- AlAs (F-43m), substitutional Mn on the Al site at the Al-core 30° Shockley partial, Burgers vector 1/6⟨112⟩, line along ⟨110⟩, glide plane (111), core structure: glide set, with its core atoms paired along the line, one defect per 16.1 Å of line: HSE06 on r2SCAN geometries (remark: not checked against measurements; includes the potential of a charged line, which depends on the cell) (+1/-1) transition level above the bulk valence band maximum for the defect at the dislocation core 1.32 eV
- Si (Fd-3m), Ag substituting for Si at the Lomer dislocation, Burgers vector 1/2⟨110⟩, line along ⟨110⟩, glide plane (001), core structure: 5/7 ring, one defect per 15.4 Å of line: DFT-r2SCAN (remark: not checked against measurements; the crystal between the cell's cores is strongly sheared) (+1/0) transition level above the bulk valence band maximum for the defect in bulk material 0.08 eV, (0/-1) transition level above the bulk valence band maximum for the defect in bulk material 0.55 eV
- InP (F-43m), Be substituting for In at the In-core 60° perfect dislocation, Burgers vector 1/2⟨110⟩, line along ⟨110⟩, glide plane (111), core structure: glide set, with a 5/7 ring and a single period, one defect per 16.7 Å of line: HSE06 on r2SCAN geometries (remark: not checked against measurements; includes the potential of a charged line, which depends on the cell) (+1/-1) transition level above the bulk valence band maximum for the defect at the dislocation core 0.53 eV